Computed values

compound	symmetry	theory	result
BaCu3Rh4O12	Im-3	DFT-r2SCAN	nearest neighbours (Cu–O) 1.86 Å; nearest neighbours (Rh–O) 2.02 Å; nearest neighbours (Ba–O) 2.73 Å
rhombohedral Cu6Au12Ge	R-3	DFT-r2SCAN	nearest neighbours (Cu–Au) 2.68 Å; nearest neighbours (Au–Ge) 2.88 Å
BaPb2GeCl8	P2/m	r2SCAN+rVV10	nearest neighbours (Ge–Cl) 2.76 Å; nearest neighbours (Pb–Cl) 2.92 Å; nearest neighbours (Ba–Cl) 3.05 Å
monoclinic SbP2	C2/m	r2SCAN+rVV10	nearest neighbours (P–P) 2.21 Å; nearest neighbours (Sb–P) 2.62 Å
monoclinic Na2U3Se8	C2/m	r2SCAN+rVV10	nearest neighbours (U–Se) 2.72 Å; nearest neighbours (Na–Se) 2.96 Å
TlCdUCl6	P-31c	r2SCAN+U	nearest neighbours (Cd–Cl) 2.65 Å; nearest neighbours (U–Cl) 2.78 Å; nearest neighbours (Tl–Cl) 3.22 Å
tetragonal Li2MgPd2ZnGa2	P-4m2	DFT-r2SCAN	nearest neighbours (Li–Ga) 2.60 Å; nearest neighbours (Li–Zn) 2.60 Å; nearest neighbours (Pd–Ga) 2.63 Å; nearest neighbours (Pd–Zn) 2.63 Å; nearest neighbours (Mg–Pd) 2.69 Å
orthorhombic nickel antimonide sulfide	Pmn21	DFT-r2SCAN	nearest neighbours (Ni–S) 2.34 Å; nearest neighbours (Ni–Sb) 2.54 Å
BaCu4Sb2	R-3m	DFT-r2SCAN	nearest neighbours (Cu–Cu) 2.60 Å; nearest neighbours (Cu–Sb) 2.61 Å; nearest neighbours (Ba–Sb) 3.46 Å
orthorhombic KPaUO6	Imma	DFT-r2SCAN	nearest neighbours (U–O) 2.06 Å; nearest neighbours (Pa–O) 2.14 Å; nearest neighbours (K–O) 2.80 Å
cubic V3PdN	Pm-3m	DFT-r2SCAN	nearest neighbours (V–N) 1.97 Å; nearest neighbours (V–Pd) 2.79 Å
cubic V6NiAs	Pm-3	DFT-r2SCAN	nearest neighbours (V–V) 2.31 Å; nearest neighbours (V–Ni) 2.61 Å; nearest neighbours (V–As) 2.63 Å
hexagonal Sc10Sn3Te3	P-62m	DFT-r2SCAN	nearest neighbours (Sc–Sn) 2.87 Å; nearest neighbours (Sc–Te) 2.87 Å; nearest neighbours (Sc–Sc) 2.96 Å
orthorhombic BaSnBi2	Cmcm	r2SCAN+rVV10	nearest neighbours (Bi–Bi) 3.18 Å; nearest neighbours (Sn–Bi) 3.27 Å; nearest neighbours (Ba–Sn) 3.53 Å
C10H11N3OS	P-1	r2SCAN+rVV10	nearest neighbours (C–H) 1.08 Å; nearest neighbours (C–N) 1.30 Å; nearest neighbours (C–O) 1.35 Å; nearest neighbours (C–S) 1.65 Å
tetragonal BaIrGeBi	P4/nmm	r2SCAN+rVV10	nearest neighbours (Ir–Ge) 2.49 Å; nearest neighbours (Bi–Bi) 3.05 Å; nearest neighbours (Ba–Ge) 3.45 Å
Y4InAsTe2	P2/m	r2SCAN+rVV10	nearest neighbours (Y–As) 2.91 Å; nearest neighbours (Y–In) 2.98 Å; nearest neighbours (Y–Te) 3.08 Å
triclinic Li3AsO4·8H2O	P1	r2SCAN+rVV10	nearest neighbours (H–O) 0.99 Å; nearest neighbours (As–O) 1.69 Å; nearest neighbours (Li–O) 1.91 Å
Sc6Co2Sn	Immm	DFT-r2SCAN	nearest neighbours (Co–Co) 2.19 Å; nearest neighbours (Sc–Co) 2.46 Å; nearest neighbours (Sc–Sn) 2.90 Å
orthorhombic SrMgAg2Ga	Imm2	DFT-r2SCAN	nearest neighbours (Ag–Ga) 2.62 Å; nearest neighbours (Mg–Ag) 2.78 Å; nearest neighbours (Sr–Ag) 3.34 Å
Ba2PdIn4Ga3	P-4m2	DFT-r2SCAN	nearest neighbours (In–Ga) 2.74 Å; nearest neighbours (Pd–In) 2.74 Å; nearest neighbours (Ba–Pd) 3.64 Å
antiperovskite Sc3TlC	-	DFT-r2SCAN	nearest neighbours (Sc–C) 2.27 Å; nearest neighbours (Sc–Tl) 3.21 Å
orthorhombic Ca2Ir4PtB4	Fmmm	DFT-r2SCAN	nearest neighbours (Ir–B) 2.11 Å; nearest neighbours (Pt–B) 2.18 Å; nearest neighbours (Ca–B) 3.03 Å
orthorhombic Pd6Cu2Al	Fmmm	DFT-r2SCAN	nearest neighbours (Pd–Cu) 2.55 Å; nearest neighbours (Pd–Al) 2.56 Å
rhombohedral Cs2CdZn3F12	R-3m	DFT-r2SCAN	nearest neighbours (Zn–F) 1.93 Å; nearest neighbours (Cd–F) 2.19 Å; nearest neighbours (Cs–F) 3.15 Å
cubic PdCuAuIn	F-43m	DFT-r2SCAN	nearest neighbours (Cu–Au) 2.75 Å; nearest neighbours (Pd–Cu) 2.75 Å; nearest neighbours (Pd–In) 2.75 Å
monoclinic EuGd2Te4	P2/m	r2SCAN+rVV10	nearest neighbours (Gd–Te) 3.05 Å; nearest neighbours (Eu–Te) 3.19 Å
rhombohedral BaMg2Ag	R3m	DFT-r2SCAN	nearest neighbours (Mg–Ag) 2.85 Å; nearest neighbours (Mg–Mg) 2.99 Å; nearest neighbours (Ba–Ag) 3.38 Å
orthorhombic Rb2Tl2Cl5	Ima2	r2SCAN+rVV10	nearest neighbours (Tl–Cl) 2.70 Å; nearest neighbours (Rb–Cl) 3.27 Å
monoclinic C4H20I8N2O4Sb2	P21/c	r2SCAN+rVV10	nearest neighbours (H–O) 0.97 Å; nearest neighbours (N–H) 1.04 Å; nearest neighbours (H–C) 1.09 Å; nearest neighbours (H–I) 2.62 Å; nearest neighbours (Sb–I) 2.85 Å
tetragonal Sn5AsSe4	I4/m	r2SCAN+rVV10	nearest neighbours (Sn–As) 2.87 Å; nearest neighbours (Sn–Se) 2.94 Å
cubic NaCu3TiTe4	P-43m	r2SCAN+rVV10	nearest neighbours (Ti–Te) 2.56 Å; nearest neighbours (Cu–Te) 2.65 Å; nearest neighbours (Na–Te) 2.82 Å